extra O atom at an interstitial site near the amorphous ZrO2/amorphous SiO2 interface, d = 0.6 Å from interface 1 into a-ZrO2, bonding: 2 O (q = +2), 2 Si + 1 Zr (q = -2); DFT-r2SCAN (remark: one site in one model; includes a wider rearrangement of the stack; the defect moves or rebonds away from this site; not converged with the cell's size; an unsure charge correction; its depth differs with its charge; the same calculation in HSE06 missed its lab check); trap energy E_T − E_V for the +1/-2 transition, with respect to the a-ZrO2 valence band: 0.71 eV
extra O atom at an interstitial site near the amorphous ZrO2/amorphous Al2O3 interface, distance to interface 1 = 4.9 Å, in a-Al2O3, local coordination 2 Al + 1 O at q = +2, 4 Al at q = -2; TASK (remark: one site in one model; one charge is only metastable; the glass itself may hold the carrier; the same calculation in HSE06 missed its lab check); trap energy E_T − E_V for the +1/0 transition, with respect to the a-ZrO2 valence band: -0.42 eV